Simulation summary

According to PBEsol, the In3PdCa3Ge2(10-10) surface (space group P-62m, #189) (film thickness 18.9 Å) has a surface energy σ of 1.0 J m-2.
At the PBEsol level, Hf3Fe2Si4 (space group C2/m, #12) shows a DOS near EF (about ±0.4 eV) of 0.528 states/eV per atom.
At the HSE12 level, the PdY2Ge(010) surface (space group Amm2, #38) (film thickness 3.9 Å) shows a calculated Eg of 0.3 eV.
According to r2SCAN, Ga7N2P4As (space group Cm, #8) has a lattice parameter a of 6.412 angstrom, a lattice parameter b of 3.703 angstrom and a c of 21.30 angstrom.
According to SevenNet-l3i5 (machine-learned potential), a neutral vacant Ta site in TiTa2Sr3O9 (space group P-3m1, #164) (30 atoms per supercell, pure elements as reference) has a ΔEf of 4.3 eV.
At the r2SCAN level, the CoIrTiSi(110) surface (space group F-43m, #216) (film thickness 8.3 Å) (remark: not the ground state) shows a DOS near EF (about ±0.2 eV) of 0.381 states/eV per atom, a degree of spin polarisation around EF of 22.83 % and a maximum site-projected spin moment of 1.499 μB.
At the r2SCAN+SOC level, Pt2AgZn2 (space group P4/mbm) (remark: doubtful: it includes the strain energy of another functional's geometry) shows a heat of formation of -0.4 eV/atom.
According to r2SCAN, In4Rh6TiHf (space group Amm2, #38) has a spectral reflectance at 589 nm of 47.82 %, a real part of the complex refractive index at 589 nm of 3.737, an imaginary refractive index (589 nm) of 2.491, a real part of the complex refractive index at 193 nm of 1.763 and an imaginary refractive index (193 nm) of 2.086.
At the PET-OMAD-S (machine-learned potential) level, a neutral Ti-on-Bi antisite in Ti4CuBi2 (space group C2/c) (28-atom cell, from the pure elements) shows a ΔEf of 1.5 eV.
According to HISS, the (111) surface of Ti2Rh6B (space group Fm-3m) (13.5 Å film) (remark: doubtful: it includes the strain energy of another functional's geometry) has a surface energy σ of 2.6 J m-2.
At the SOGGA level, the AlIn2N2As(100) surface (space group Imm2, #44) (film thickness 9.2 Å) shows a calculated direct band gap of 0.699 eV.
At the PBEsol level, a neutral vacant S site (next to 3 Ni and 1 S) in CuNi3S8 (space group R-3, #148) (supercell size: 24 atoms) shows a DOS near EF (about ±0.4 eV) of 0.598 states/eV per atom.
At the PBEsol level, BiTi2Sb (space group P2_1, #4) shows a heat of formation of -0.4 eV/atom.
According to HISS, a neutral N interstitial in Ti2Ir9Ni (space group P4/mmm) (48-atom cell) has a DOS near EF (about ±0.4 eV) of 0.514 states/eV per atom.
At the PBEsol level, VSc2AsO8 (space group I-4m2, #119) shows an εs of 15.
According to r2SCAN+D3(BJ), a neutral In vacancy in InTeI (space group C2/m) (36-atom cell, from the pure elements) has a ΔEf of 2.9 eV.
At the r2SCAN+rVV10 level, Ge replacing Bi in BiPbO2Cl (space group P2_1/m, #11) (sublattice concentration 1/8) shows a M_tot per cell of 1 μB and a maximum site-projected spin moment of 0.185 μB.
At the SCAN+rVV10 level, CdHg3SSe3 (space group Amm2) shows an atomic volume of 28 Å^3/atom.
At the r2SCAN level, Ag replacing Mg (4-fold site) in Mg3BN3 (space group P4/mmm, #123) (sublattice concentration 1/24) shows a lattice parameter a of 3.090 angstrom, a c of 7.881 angstrom, a mean dopant–neighbour distance over the 4 closest atoms of 2.244 angstrom and an atomic volume change ΔΩ/Ω0 of 0.803 %.
At the optPBE-vdW level, κ-AlCo3C shows a DOS near EF (about ±0.4 eV) of 0.710 states/eV per atom.
According to PBEsol, the Cu2CeLiP2(11-20) surface (space group P-3m1, #164) (film thickness 7.9 Å) has a degree of spin polarisation around EF of 85.14 % and a maximum site-projected spin moment of 0.880 μB.
According to HSE06, Sc replacing Au in auricupride (Cu3Au) (sublattice concentration 1/8) has a DOS near EF (about ±0.4 eV) of 0.246 states/eV per atom.
According to r2SCAN+D3(BJ), Ge replacing Bi in Cs2Sr2AsBi (space group P4mm, #99) (sublattice concentration 1/4) has a substitution energy of 2.1 eV.
At the TPSS level, the (11-20) surface of FrKI2 (space group R-3m) (13.0 Å film) shows an ionization energy of 5.2 eV.
According to r2SCAN, a film, in (110) orientation, of In2PSb (≈9-Å-thick layer) has an ionization energy of 5.1 eV.
At the SCAN level, Rb10CuAuO4Te2 (space group I4/mmm) shows an effective mass of electrons of 1.03 m0.
At the HISS level, a sheet of YZnPS (space group R-3m) (1 layer) shows an E_vac − E_CBM of 4.9 eV.
According to HSE06, MoFe2Pt3 (space group P4/mmm) has a net spin moment of 1.2 μ_B/atom.
At the r2SCANh level, a neutral vacant Ga site (site 3 of 6) in Ga6InP5As2 (space group R3m, #160) (supercell size: 42 atoms) (remark: doubtful) shows a M_tot per cell of 0.500 μB and a maximum site-projected spin moment of 0.070 μB.
At the PBEsol level, Hg5ZnTe6 (space group P31m, #157) shows an atomic volume of 33 Å^3/atom.
According to LDA, a neutral Pd-on-Au antisite defect (next to 1 Al, 7 Au and 4 Pd) in AlAu3Pd (space group C2/m, #12) (30 atoms per supercell, pure elements as reference) (remark: doubtful: it includes the strain energy of another functional's geometry) has a ΔEf of -0.1 eV.
According to HSE06, a neutral vacant Hf site in CoHfSi (space group P4/nmm, #129) (supercell size: 24 atoms) has a DOS near EF (about ±0.4 eV) of 0.363 states/eV per atom.